First-principles data

amorphous Ga-Zn-O with Ga:Zn = 2:1, Zn atom (bonded to 4 O; 2.50 Å from the defect) at an O vacancy holding two H (charge +2; as one H on metal and a hydroxyl; the missing O was bonded to 3 Ga; nearest metals Ga at 1.6 Å, Ga at 2.0 Å, Ga at 2.3 Å, Zn at 3.1 Å and Ga at 3.2 Å) by LAK on r2SCAN geometries (remark: such values missed their lab check; a learned potential made the glass) → zinc-67 quadrupolar coupling C_Q 33.1 MHz
(Ca, Ti)-codoped w-AlN with Ca on 8.33% and Ti on 8.33% of cation sites, film orientation (0001), -3% biaxial strain, Al40Ca4Ti4N48 simulation cell, one quasi-random structure by r2SCAN+rVV10 → mean Z*_⊥(Al), perpendicular to c 2.57 e, Z*_33(Al), mean, with axis 3 along c 2.71 e, mean Z*_⊥(Ca), perpendicular to c 2.23 e, Z*_33(Ca), mean, with axis 3 along c 2.39 e, mean Z*_⊥(Ti), perpendicular to c 3.50 e, Z*_33(Ti), mean, with axis 3 along c 3.84 e
2H-aluminum nitride, vanadium interstitial defect, at the energy minimum of the migration path by HSE06 (remark: depends on the cell's size; a rival form or path lies close; the supercell may bias an open shell's anisotropy; not checked against measurements) → lowest principal value of the force dipole tensor at defect charge q = +2, Fermi level at the top of the valence band (positive when it dilates the crystal) 10.2 eV, intermediate principal value of the elastic dipole tensor (positive = expansive) for charge state +2, Fermi level at the VBM 10.2 eV, elastic dipole tensor, max. principal value (q = +2, E_F at VBM, > 0 for expansion) 19.3 eV
Ge-alloyed polar Pca2₁ ZrO2 with Ge on 6.25% of cation sites, (111) film with ε_xx = ε_yy = -2% in the film plane, one Zr30Ge2O64 SQS supercell, homogeneous reversal via space group Pbcm, O atoms traversing the cation planes by PBEsol (remark: not checked against measurements) → energy barrier for polarization reversal 117.5 meV per formula unit, total energy change on polarization reversal with the dopant configuration frozen -11.0 meV per formula unit, c-axis spontaneous polarization, half the polarization change on switching 74.0 μC cm⁻²